Calculated properties

| Crystal | Case | Theory | Remark | Result |
|---|---|---|---|---|
| Al(acac)Cl2 adspecies on the (111) surface of Al/Sc-terminated Al3Sc | acac: acetylacetonate | rev-vdW-DF2 | - | shortest bond from adsorbate Al to surface Al 2.67 angstrom; shortest Al-Sc distance (adsorbate Al, surface Sc) 3.15 angstrom; shortest O-Al distance (adsorbate O, surface Al) 1.87 angstrom; shortest O-Sc distance (adsorbate O, surface Sc) 2.15 angstrom; shortest Cl-Sc distance (adsorbate Cl, surface Sc) 2.63 angstrom; intra-adsorbate Al–C bond length 2.08 angstrom |
| Al(N(CH3)2)2Cl adsorbed on Al-terminated Al3Ti(110) | - | rev-vdW-DF2 | - | shortest bond from adsorbate Al to surface Al 2.83 angstrom; shortest Al-Ti distance (adsorbate Al, surface Ti) 2.85 angstrom; shortest N-Al distance (adsorbate N, surface Al) 2.02 angstrom; intra-adsorbate Al–N bond length 2.02 angstrom; intra-adsorbate C–N bond length 1.48 angstrom; intra-adsorbate Al–Cl bond length 2.20 angstrom |
| AlH(N(CH3)3)/RuAl(100) (Al-terminated) | - | rev-vdW-DF2 | - | shortest bond from adsorbate Al to surface Al 2.52 angstrom; shortest Al-Ru distance (adsorbate Al, surface Ru) 2.93 angstrom; shortest H-Al distance (adsorbate H, surface Al) 1.79 angstrom; intra-adsorbate Al–N bond length 2.17 angstrom; intra-adsorbate C–N bond length 1.48 angstrom; intra-adsorbate Al–H bond length 1.75 angstrom |
| Al(N(CH3)2) adsorbed on Al-terminated θ-CuAl2(001) precovered with 13.7 O per nm² | lateral cell area: 1.46 nm² | rev-vdW-DF2 | the surface itself rearranges; the layer rearranges into a lower form than its reference; may include a further rebuilding of the surface | shortest bond from adsorbate Al to surface Al 2.62 angstrom; intra-adsorbate Al–N bond length 1.77 angstrom; intra-adsorbate C–N bond length 1.45 angstrom |
| AlI3 adsorbed on Al/Ni-terminated NiAl(110) precovered with 12.8 Al per nm² | 0.94 nm² cell | rev-vdW-DF2 | - | shortest bond from adsorbate Al to surface Al 2.78 angstrom; shortest I-Al distance (adsorbate I, surface Al) 2.74 angstrom; longest Al–I bond in the adsorbed species 2.78 angstrom |
| AlH3(N(CH3)3) adsorbed on Ru(0001) precovered with 13.8 Al per nm² | lateral cell area: 1.02 nm² | rev-vdW-DF2 | an adsorbed state may be short-lived | shortest bond from adsorbate Al to surface Al 2.58 angstrom; shortest H-Al distance (adsorbate H, surface Al) 1.68 angstrom; intra-adsorbate Al–N bond length 2.07 angstrom; longest C–N bond in the adsorbed species 1.49 angstrom; longest Al–H bond in the adsorbed species 1.98 angstrom |
| adsorbed AlHBr on the Al-terminated γ-TiAl(110) surface | - | rev-vdW-DF2 | some starts fell apart, so it may be short-lived | shortest bond from adsorbate Al to surface Al 2.58 angstrom; shortest Al-Ti distance (adsorbate Al, surface Ti) 2.60 angstrom; shortest H-Al distance (adsorbate H, surface Al) 1.75 angstrom; intra-adsorbate Al–Br bond length 2.31 angstrom; intra-adsorbate Al–H bond length 1.79 angstrom |
| Al(N(CH3)2)2(acac)* on Al–Co-terminated CoAl(110) | acac: acetylacetonate | rev-vdW-DF2 | - | shortest bond from adsorbate Al to surface Al 3.07 angstrom; shortest C-Co distance (adsorbate C, surface Co) 2.00 angstrom; shortest O-Al distance (adsorbate O, surface Al) 1.90 angstrom; shortest C-Al distance (adsorbate C, surface Al) 2.51 angstrom; shortest N-Co distance (adsorbate N, surface Co) 2.12 angstrom; longest C-C bond length in the adsorbate 1.52 angstrom |